DFT results

Formula	Case	Functional	Remark	Result
clean (2 × 1) Si(001) surface	band of the wag of SiH2 bonded to Cl and Si (one mode per cell) at the reacting site after the step SiH3Cl(g) → SiH2Cl* + H* (at the two atoms of one dimer (bare Si and bare Si)), 2.4 nm² surface cell	rev-vdW-DF2	the product may have lower forms	harmonic vibrational wavenumber ν̃ 756 cm-1
amorphous SiO2 with 4.1 OH per nm²	band of the umbrella of CH3 bonded to N (mixed with the antisymmetric deformation of CH3 bonded to N; 4 modes per cell) at the reacting site before the step O-H* + O-Hf(NEtMe)3* → (O)2Hf(NEtMe)2* + HNEtMe (earlier: Hf(NEtMe)4 binds at O-H and loses NEtMe as HNEtMe), 1.5 nm² cell	r2SCAN+rVV10	such values missed their lab check in r2SCAN+rVV10; one small patch, and a learned potential made the glass	harmonic freq. (intensity-weighted avg.) 1445 cm-1; ν̃_harm with H replaced by ²H 1073 cm-1